Simulation summary

formula, symmetry, system, theory, result
CrNbN2, P4/mmm, -, DFT-PBEsol, lowest optical phonon at the zone centre (negative if imaginary) 55.15 cm⁻¹
Cu2FeSiTe4, Fmm2, (001) plane strained biaxially by +0.8%, DFT-PBEsol, "largest spin moment on one atom 2.801 μB; energy relative to the unstrained cell 0.600 meV/atom; mean in-plane stress, positive in tension 0.528 GPa"
As3Sb, Pm, -0.8% uniaxial strain along [001], PET-OMat-S (machine-learned potential), volume 24.5 Å³ per atom
YGa2AlN4, P-42m, -, DFT (LDA), calculated smallest direct gap 2.265 eV
MgMnTi2O6, R3, -, PBE+U, "calculated gap between filled and empty bands at the mesh's k-points, which can be wider than the band gap (0 if under 0.1 eV) 2.46 eV"
Al3NAs2, I-4m2, -, DFT-r2SCAN, elastic constant C33 127.5 GPa; elastic constant C44 67.50 GPa; Poisson's ratio (Hill average) 0.264; Vickers hardness (empirical estimate) 8.526 GPa; longitudinal speed of sound in a polycrystal 6.786 km/s; transverse speed of sound in a polycrystal 3.842 km/s
ordered Ge0.25Si0.75O2, Immm, +6.75% shear deformation between [010] and [100], DFT-r2SCAN, energy relative to the unstrained cell 28.44 meV/atom; shear stress 16.54 GPa
TlGaSeTe, P-6m2, -, DFT (LDA), volume 29.5 Å³ per atom